| Compound | Space group | System | Method | Remark | Result |
|---|---|---|---|---|---|
| perovskite YTiO3 | - | - | r2SCAN+U | - | mean on site force constant (Y) 204 N/m; mean on site force constant (Ti) 300 N/m; mean on site force constant (O) 172 N/m |
| monoclinic Ba4TeSeS2 | #10 | absolute temperature 300 K | r2SCAN+rVV10 | - | median free path (heat carriers) 37 nm; median speed (heat carriers) 1.8 km/s; median lifetime (heat carriers) 20 ps |
| benitoite-type BaSi4O9 | - | absolute temperature 600 K | DFT-r2SCAN | - | median free path (heat carriers) 3.2 nm; median speed (heat carriers) 3.0 km/s; median lifetime (heat carriers) 1.1 ps |
| CdGeN2 | Pna21 | - | r2SCAN + spin-orbit coupling | - | undoped conductivity over relaxation time (900 K) 0.0020 ×10¹⁸ per Ω m s |
| tetragonal YTe2 | #129 | - | r2SCAN + spin-orbit coupling | The undoped crystal's own electrons and holes change the coefficient by 10 μV/K or more up to 10²⁰ per cm³ at 300 K, up to 10²¹ at 600 K and up to 10²¹ at 900 K, and the second set's often at heavier doping and lower temperature too. Those values hang on the overlap, and on giving electrons and holes the same relaxation time. r2SCAN can close a real gap | undoped carriers of each sign (300 K) 2.9e+21 per cm³; undoped carriers of each sign (600 K) 2.9e+21 per cm³; undoped carriers of each sign (900 K) 2.9e+21 per cm³ |
| 6H-CdI2 | #164 | - | r2SCAN+rVV10 | - | mean phonon frequency (Cd) 83 cm-1; mean phonon frequency (I) 78 cm-1 |
| orthorhombic SrBr2·H2O | #62 | electrons in the conduction band | r2SCAN + spin-orbit coupling | - | Seebeck coefficient at 600 K (doping 1e+18 per cm³) -440 μV/K; Seebeck coefficient at 600 K (doping 1e+19 per cm³) -247 μV/K; Seebeck coefficient at 600 K (doping 1e+20 per cm³) -92 μV/K |
| monoclinic InPS4 | #12 | - | r2SCAN and r2SCAN+rVV10 | - | static permittivity 10.3 |